Simulation summary

crystal & functional & remark & binding energy of the free neutral atom to the sheet (positive if bound) [eV] \\
\hline
intralayer H interstitial in free-standing monolayer 2H-MoS₂ & HSE06 & the same atoms are lower as another defect; not checked against measurements & 0.41 \\